Computed values

crystal, symmetry, case, theory, remark, result
amorphous In-Ga-Zn-O (In:Ga:Zn = 5:1:3), -, "O atom (of a hydroxyl; neighbours Zn at 2.25 Å (which has 5 O), In at 2.33 Å (6 O), In at 2.48 Å (5 O); H at 0.969 Å; 0.97 Å from the defect) at interstitial H (charge +1; as a hydroxyl; nearest metals Zn at 2.6 Å, In at 2.8 Å, Zn at 2.8 Å, In at 2.9 Å and Ga at 3.0 Å)", r²SCAN with a full core hole, such values missed their lab check; a learned potential made the glass; includes a lasting rearrangement of the glass, defect-induced shift of the same atom's O K-edge onset 1.93 eV; O K-edge XAS spectral centroid relative to that of the same atom in the absence of the defect 0.75 eV
gaseous MoCl4(NEtMe), -, name: tetrachloro(ethylmethylamido)molybdenum, PBE0-D3(BJ)//ωB97X-D3(BJ), not checked against measurements, vertical ionisation energy (VIE) 8.28 eV; vertical first electron affinity 2.76 eV; adiabatic electron affinity EA_ad 3.43 eV; anion VDE 3.61 eV
4H-SiC, P63mc, "complex formed by H in an interstitial position and a Mg dopant on a Si site (H_i–Mg_Si), 4H polytype, charge +1, spin 1, on the quasi-cubic site of Si, about Cs symmetry, nucleus: Si with 4 C at 1.86 to 1.88 Å, 1.86 Å from the atom with the most spin, mean of 2 alike", PBEsol on HSE06 geometries, -, site spin magnetisation (Voronoi-cell integration) 0.009 electrons
amorphous Ga2O3, -, "O atom (bonded to 3 Ga; 2.82 Å from the defect) at an O vacancy (charge 0; the missing O was bonded to 4 Ga; nearest metals Ga at 1.4 Å, Ga at 2.0 Å, Ga at 2.1 Å, Ga at 2.2 Å and Ga at 3.4 Å)", HSE06 on r²SCAN geometries, "such values missed their lab check; a learned potential made the glass; the sign means little, as η is near 1", C_Q(¹⁷O) 4.46 MHz
zinc-blende GaAs, F-43m, "Si on As's site next to Si on Ga's site, charge 0, C3v symmetry", PBEsol at r²SCAN's lattice, -, "bond length r(Si–Si) in the defect center (64-site supercell, one k point) 2.350 Å"
Ru(PhEt)(chd) adsorbed on Ru(10-15), -, "PhEt: ethylbenzene, chd: 1,3-cyclohexadiene", rev-vdW-DF2, "this method missed its lab check on binding energies; a bond is so stretched that an adsorbate may be little more than its pieces; some starts fell apart, so it may be short-lived", "adsorption Gibbs free energy ΔG_ads(T, p) at T = 200 °C and p = 10 Pa, harmonic approximation -4.16 eV; adsorption Gibbs free energy ΔG_ads(T, p) at T = 300 °C and p = 10 Pa, harmonic approximation -3.85 eV; adsorption Gibbs free energy ΔG_ads(T, p) at T = 400 °C and p = 10 Pa, harmonic approximation -3.55 eV"
"Si(100)-(2×1), with one Cl on each dimer atom", -, "etch step (*Si)2(*SiCl)SiCl + HCl(g) → (*Si)(*SiCl)SiCl2 + *SiH (HCl breaking the Si-Si back bond), 1.18 nm² cell", transition-state theory on HSE06-D3(BJ)//r²SCAN+rVV10, r2SCAN+rVV10 missed its lab check on barriers, "lg(r/s⁻¹) per free surface site at 25 °C, starting from the gas at a pressure of 1 Torr -22.9; lg(r/s⁻¹) per free surface site at 250 °C, starting from the gas at a pressure of 1 Torr -11.8; lg(r/s⁻¹) per free surface site at 600 °C, starting from the gas at a pressure of 1 Torr -5.9; log10 of the first-order rate constant in s⁻¹ for reaction of the adsorbed reactant at 25 °C -16.7; log10 of the first-order rate constant in s⁻¹ for reaction of the adsorbed reactant at 250 °C -4.9"
clean (0001)-oriented α-Al2O3 surface, -, "Cl atom (bonded to Al of the surface) of reacted HCl (split into Cl (on Al) and H (on O)), coverage 0.73 per nm²", r²SCAN ΔSCF on r²SCAN+rVV10 geometries, "its lab check passed, but had no case like this; other products may be lower", BE(Cl 2p3/2) relative to E_vac of the surface prior to adsorption (single-line experimental calibration) 203.65 eV
gas-phase dissociation tBuNHNH2 → (CH3)2CNHNH2 + CH3, -, parent molecule: tert-butylhydrazine, PBE0-D3(BJ)//ωB97X-D3(BJ), not checked against measurements, bond dissociation energy D_0 3.24 eV
zinc-blende InAs, F-43m, "F on As's site, neutral, F relaxed off the site, like an interstitial beside a vacancy, 1e20 defects/cm³", r²SCAN + T-matrix and Boltzmann transport, "this method missed its lab check; the host's gap nearly or wholly closes in this functional; rough, as a distortion around the defect is nearly unstable", mean defect scattering rate of 0.5 THz phonons 0.67 ns⁻¹; mean defect scattering rate of 1 THz phonons 45 ns⁻¹; mean defect scattering rate of 1.5 THz phonons 54 ns⁻¹; mean defect scattering rate of 2 THz phonons 75 ns⁻¹
isolated system of one neutral chlorine atom and one neutral chromium atom, -, "lowest electronic state found, relative to the separate atoms", scalar-relativistic LDA, not checked against measurements, energy relative to the separated atoms at R = 0.2 Å 7835.9 eV; energy relative to the separated atoms at R = 0.25 Å 4991.3 eV; energy relative to the separated atoms at R = 0.3 Å 3271.1 eV; energy relative to the separated atoms at R = 0.35 Å 2228.9 eV; energy relative to the separated atoms at R = 0.4 Å 1566.2 eV; energy relative to the separated atoms at R = 0.45 Å 1127.9 eV
gaseous PtS2, -, name: platinum disulfide, r²SCAN-D4//ωB97X-D3(BJ), -, singlet-to-triplet electronic energy change 0.51 eV
10-cation-layer free-standing (110) slab of NaCl-type ZnO (Fm-3m), -, bare, r²SCAN+rVV10, not checked against measurements, ⟨M–O⟩ bond length of 4-coordinated surface O atoms 2.08 Å; avg. Bader charge of surface O (CN = 4) -1.23 e
amorphous InGaZnO4, -, "O atom (bonded to 2 In and 2 Zn; 3.70 Å from the defect) at interstitial H (charge +1; as a hydroxyl; nearest metals Ga at 2.3 Å, In at 2.6 Å, Ga at 2.6 Å, Zn at 2.7 Å and Ga at 2.9 Å)", HSE06 on r²SCAN geometries, such values missed their lab check; a learned potential made the glass, C_Q(¹⁷O) -3.38 MHz
*HCO → *CH + *O on CoSi2(111) (Si-terminated), -, -, rev-vdW-DF2, -, "carbon-oxygen distance in the activated complex (bond being broken) 1.96 Å; ν‡ (magnitude of the imaginary frequency, fixed slab) 328 1/cm; Bader charge on the adsorbate in the transition state (net) -1.90 e; ZPVE correction to the forward barrier height -0.06 eV"
Rh_2 cluster on the clean m-HfO2(-111) surface, -, "lowest form found, unreacted with the surface", rev-vdW-DF2, the same calculation in r2SCAN+rVV10 missed its lab check; rests on an intact structure that is metastable against reacting with the surface, energy released per atom when isolated adatoms aggregate into the cluster (positive if exothermic) 0.74 eV; energy required to detach a single atom from the cluster onto the bare surface as an isolated adatom 1.48 eV